Calculated properties

Sc4PAsBiSb (P2/m) was studied in DFT-PBEsol, where its density of electronic states g(E) within roughly 0.4 eV on either side of the Fermi level equals 0.323 states/eV per atom, its polycrystalline shear modulus in the Voigt-Reuss-Hill approximation equals 41.46 GPa, its modulus of elasticity (Hill average) equals 106.5 GPa, its frequency of the highest optical mode at Γ in the computed cell equals 302.1 cm-1, its E$_{mix}$ (ref. Sc$_{4}$PAsSb$_{2}$ and Sc$_{4}$PAsBi$_{2}$, both P2/m) equals -1.454 meV per atom and its ν$_{VRH}$ equals 0.285.
Nb$_{3}$CuAu$_{2}$Zn$_{6}$ (Cmmm, #65) (under uniaxial strain of -3.6% in the [010] direction) was studied in r²SCAN+SOC, where its density of electronic states g(E) within roughly 0.4 eV on either side of the Fermi level equals 0.386 states/eV per atom and its uniaxial stress σ (positive in tension) equals -2.968 GPa.
Within DFT-HSE06, Ba$_{5}$SrZn$_{2}$ (I4/mmm, #139) is found to have a density of electronic states g(E) within roughly 0.4 eV on either side of the Fermi level of 0.979 states/eV per atom, a polycrystalline shear modulus in the Voigt-Reuss-Hill approximation of 8.84 GPa, a modulus of elasticity (Hill average) of 21.51 GPa, a frequency of the highest optical mode at Γ in the computed cell of 96.61 cm-1, an E$_{mix}$ (ref. Sr$_{3}$Zn and Ba$_{3}$Zn, both P4/mmm) of -8.080 meV per atom and a ν$_{VRH}$ of 0.216.
Ti$_{3}$VC$_{2}$ (R$\bar{3}$m, #166) was studied in DFT-PBEsol, where its density of electronic states g(E) within roughly 0.4 eV on either side of the Fermi level equals 0.680 states/eV per atom, its polycrystalline shear modulus in the Voigt-Reuss-Hill approximation equals 69.97 GPa, its modulus of elasticity (Hill average) equals 183.4 GPa, its stiffness matrix element C11 equals 335.6 GPa, its stiffness matrix element C12 equals 99.54 GPa and its stiffness matrix element C13 equals 84.64 GPa.
V$_{2}$MoW (Pmmm, #47) was studied in DFT-r2SCAN, where its density of electronic states g(E) within roughly 0.4 eV on either side of the Fermi level equals 0.911 states/eV per atom, its frequency of the highest optical mode at Γ in the computed cell equals 310.0 cm-1 and its E$_{mix}$ (ref. VMo and VW, both Cmmm) equals 0.983 meV per atom.
CuPt-type PdAg was studied in DFT (LDA), where its density of electronic states g(E) within roughly 0.4 eV on either side of the Fermi level equals 0.863 states/eV per atom and its frequency of the highest optical mode at Γ in the computed cell equals 196.4 cm-1.
Within optB88-vdW, SnZr$_{3}$STe$_{7}$ (P3m1, #156) (-3.6% equibiaxial strain in (0001), other strain components zero) is found to have a density of electronic states g(E) within roughly 0.4 eV on either side of the Fermi level of 0.391 states/eV per atom.
Ta3Pb (Cmmm) was studied in DFT-PBEsol, where its density of electronic states g(E) within roughly 0.4 eV on either side of the Fermi level equals 0.711 states/eV per atom and its frequency of the highest optical mode at Γ in the computed cell equals 185.6 cm-1.
ScInTe$_{2}$ (C2/m, #12) was studied in DFT-r2SCAN, where its density of electronic states g(E) within roughly 0.4 eV on either side of the Fermi level equals 0.331 states/eV per atom.
Within DFT-r2SCAN, Hf$_{2}$Mn$_{2}$Al$_{3}$ (P6/mmm, #191) (remark: not the ground state) is found to have a density of electronic states g(E) within roughly 0.4 eV on either side of the Fermi level of 0.668 states/eV per atom, a spin polarisation of the electronic states near the Fermi level of 15.29 %, a frequency of the highest optical mode at Γ in the computed cell of 510.7 cm-1 and a maximum spin magnetic moment on a single atom of 3.756 Bohr magnetons.
Within r²SCAN+rVV10, MgYIn$_{2}$O (P4/mmm, #123) is found to have a density of electronic states g(E) within roughly 0.4 eV on either side of the Fermi level of 0.425 states/eV per atom.
Within optB86b-vdW, In2CaBaAsP (No. 12) (lattice parameters set to BaCaAg2AsP values) is found to have a density of electronic states g(E) within roughly 0.4 eV on either side of the Fermi level of 0.304 states/eV per atom.
Within HISS, AlPt (Pmma, #51) (in the CoPt lattice) is found to have a density of electronic states g(E) within roughly 0.4 eV on either side of the Fermi level of 0.230 states/eV per atom.
Within DFT-r2SCAN, β-Nb$_{2}$C (P$\bar{3}$1m, #162) is found to have a density of electronic states g(E) within roughly 0.4 eV on either side of the Fermi level of 0.447 states/eV per atom.
hexagonal Laves phase Be$_{2}$W was studied in DFT-PBEsol, where its density of electronic states g(E) within roughly 0.4 eV on either side of the Fermi level equals 0.245 states/eV per atom.
Within DFT (LDA), Zr$_{2}$TiNbGe$_{2}$ (P$\bar{4}$m2, #115) is found to have a density of electronic states g(E) within roughly 0.4 eV on either side of the Fermi level of 0.604 states/eV per atom.
Cs$_{2}$NbF$_{4}$ (I4/mmm, #139) was studied in DFT-r2SCAN, where its density of electronic states g(E) within roughly 0.4 eV on either side of the Fermi level equals 0.763 states/eV per atom and its frequency of the highest optical mode at Γ in the computed cell equals 453.4 cm-1.
Within SCAN+rVV10, Cu$_{3}$AlNi$_{2}$O$_{6}$ (C2/m, #12) is found to have a density of electronic states g(E) within roughly 0.4 eV on either side of the Fermi level of 0.362 states/eV per atom, a spin polarisation of the electronic states near the Fermi level of 87.58 % and a maximum spin magnetic moment on a single atom of 1.194 Bohr magnetons.
WMo$_{2}$Co$_{2}$ (I4mm, #107) was studied in DFT-HSE06, where its density of electronic states g(E) within roughly 0.4 eV on either side of the Fermi level equals 0.393 states/eV per atom, its spin polarisation of the electronic states near the Fermi level equals -9.20 % and its maximum spin magnetic moment on a single atom equals 1.788 Bohr magnetons.
Ba$_{3}$Lu$_{2}$O$_{7}$ (I4/mmm, #139) (under 6 GPa) was studied in r²SCAN+SOC, where its density of electronic states g(E) within roughly 0.4 eV on either side of the Fermi level equals 0.721 states/eV per atom.
Ti$_{3}$In (Fmmm, #69) was studied in DFT-HSE06 (remark: doubtful: the average over energy may be far from the value at the Fermi level itself, and can even change the other way), where its density of electronic states g(E) within roughly 0.4 eV on either side of the Fermi level equals 0.642 states/eV per atom.
Within TPSS, ZrSnPt$_{6}$ (Fm$\bar{3}$m, #225) is found to have a density of electronic states g(E) within roughly 0.4 eV on either side of the Fermi level of 0.281 states/eV per atom.
Within TM, RuPt$_{3}$Cu$_{2}$Al$_{6}$ (I4mm, #107) is found to have a density of electronic states g(E) within roughly 0.4 eV on either side of the Fermi level of 0.325 states/eV per atom.
Within DFT-PBEsol, Sc$_{6}$CuAuIn$_{4}$ (I4/mmm, #139) (+3% equibiaxial strain in (001), other strain components zero) is found to have a density of electronic states g(E) within roughly 0.4 eV on either side of the Fermi level of 0.850 states/eV per atom, an energy relative to the unstrained structure of 18.39 meV per atom and a half-trace of the in-plane stress tensor (compression negative) of 4.455 GPa.